{"compound": "KPdPS4", "space_group": "P42/mnm", "method": "r2SCAN+rVV10", "ratio of bulk to shear moduli (K/G)": 2.72, "v_l [km s⁻¹]": 3.33, "shear wave velocity [km s⁻¹]": 1.66, "average sound velocity [km s⁻¹]": 1.86, "Debye temperature T_D [K]": 184, "minimum lattice thermal conductivity [W/m-K]": 0.41}
{"compound": "C12H44Cl6N6O4", "space_group": "P-1", "method": "r2SCAN+rVV10", "N 2p electron count per atom (filled states)": 3.6, "centroid of the occupied N 2p PDOS (E_VBM = 0) [eV]": -7.05, "Cl 3p electron count per atom (filled states)": 5.7, "centroid of the occupied Cl 3p PDOS (E_VBM = 0) [eV]": -0.52}
{"compound": "VFe4Rh", "space_group": "Cmmm", "method": "DFT-r2SCAN", "C44 [GPa]": 115, "C55 [GPa]": 61.1, "C66 [GPa]": 120}
{"compound": "VCo5Ga4", "space_group": "P4/mmm", "method": "DFT-r2SCAN", "formation energy from the elements [eV atom⁻¹]": -0.20}
{"compound": "KPdF3", "space_group": "Pm-3m", "method": "DFT-r2SCAN", "avg. Bader charge (K) [e]": 0.91, "avg. Bader charge (Pd) [e]": 1.28, "avg. Bader charge (F) [e]": -0.73}
{"compound": "TlGaI4", "space_group": "P21/c", "method": "r2SCAN+rVV10", "energy separation ΔE to the next valence band [eV]": 0.00}
{"compound": "SrNiPuO6", "space_group": "C2/c", "method": "r2SCAN+U", "electron effective mass for density of states calculations [m₀]": 13, "effective density of states at the conduction band edge at 300 K [per cm³]": 1.2e+21, "separation between the lowest conduction band and the next one of the same spin [eV]": 0.00, "effective mass of holes [m₀]": 25, "hole DOS mass m_dh [m₀]": 12, "N_v at 300 K [per cm³]": 1.1e+21}
{"compound": "C24H20N2O6", "space_group": "P-1", "method": "r2SCAN+rVV10", "calculated E_g (direct) [eV]": 2.57}
{"compound": "Fe5Co", "space_group": "P-1", "method": "DFT-r2SCAN", "DOS(E_F) [per eV per atom]": 0.53}
{"compound": "Mg2Ti3O8", "space_group": "P63mc", "method": "DFT-r2SCAN", "hydrostatic pressure coefficient of the energy gap [meV/GPa]": 10.0, "calculated change in band gap per unit volumetric strain [eV]": -1.44, "calculated direct-gap volume deformation potential a_V [eV]": -1.91, "bulk modulus B [GPa]": 144}
{"compound": "LaCrSnO6", "space_group": "P-31c", "method": "r2SCAN+U", "site-resolved magnetic moment (Cr) [Bohr magnetons]": 1.04, "site-resolved magnetic moment (O) [Bohr magnetons]": -0.04}
{"compound": "ScZnAl", "space_group": "Imma", "method": "DFT-r2SCAN", "shortest Zn–Zn bond length [Å]": 2.61, "minimum zinc–aluminum bond distance d_min [Å]": 2.63, "minimum scandium–aluminum bond distance d_min [Å]": 3.08}